Ama2 Sr2GeSe4(100) on Pnma GeSe(001)
functional: r²SCAN+rVV10 with HSE06 band edges
valence offset (film less substrate): -1.54 eV
conduction offset (film less substrate): -0.24 eV